Calculated properties

## Ag₃Au₂Sn (Fddd), (110) surface
r2SCAN results
energy of adsorption of COOH (r²SCAN meta-GGA): -0.53 eV
energy of adsorption of HCOO (r²SCAN meta-GGA): -1.11 eV
adsorption energy of COOH relative to that of HCOO at the r²SCAN level: 0.581 eV

## silver selenate (Fddd)
HSE06 results
calculated smallest valence-to-conduction band separation at the same k-point: 2.41 eV

## Y₂ZrO₅ (Pnma)
r2SCAN results
r2SCAN electronic dielectric constant: 4.67

## AuSn₇Ge₁₆O₄₈ (C2)
r2SCAN results
volume per atom: 13 Å³/atom

## Ni2Pt3 (P-1), (100) surface, no spin
r2SCAN results
electron work function: 5.5 eV

## LiFe₆Ge₅ (R3̄m)
r2SCAN results
volumetric mass density: 7.28 g/cm^3
energy relative to competing phases: 0 meV per atom
cohesive energy (E_coh): 4.18 eV per atom
N(EF): 0.41 per eV per atom
measured: LiFe6Ge5 (monoclinic, C2/m): density = 7.16 g/cm³ (directly measured, not X-ray density)

## CsLuZnSe₃ (Cmcm)
r²SCAN+rVV10 results
calculated bandgap energy: 2.6 eV

## ditantalum boride (I4/m), (121) surface
r2SCAN results
E_surf: 3.3 J/m2